Pca2_1 ZrO2 (100) slab in vacuum (6 cation layers), polar axis ∥ c, uncapped, 1×2 cell, Zr-site Be doping in the surface cation plane, 1 Be and 1 O vacancy per 51 Å² by LDA on r2SCAN+rVV10 geometries (remark: the same calculation in r2SCAN+rVV10 missed its lab check; the doped film is only metastable with the dopants in the middle; includes a rearrangement of a face with the dopants in the middle) -> segregation energy from the film's middle (negative if favorable) -2.030 eV per Be